GaPO2S2 (P1) was studied in r2SCAN+D4+SOC, where its theoretical width of the largest electronic gap close to E_F equals 3.488 eV and its theoretical ε(lowest unoccupied) − ε(highest occupied) equals 3.488 eV.

Y_Ga^0 in Y-Ir-Ga compound Y2Ir3Ga (R-3m) (48-atom cell) was studied in HSE06 hybrid DFT, where its density of states within about 0.4 eV of the Fermi energy equals 0.447 states/eV per atom.

The (010) surface of lanthanum palladium germanide La3Pd3Ge (Imm2) (8.6 Å film) was studied in r2SCAN+SOC, where its density of states within about 0.2 eV of the Fermi energy equals 0.688 states/eV per atom.

the Ni-Cu-Al compound Ni2Cu3Al3 (P-62m) was studied in HSE06 hybrid DFT, where its density of states within about 0.4 eV of the Fermi energy equals 0.224 states/eV per atom.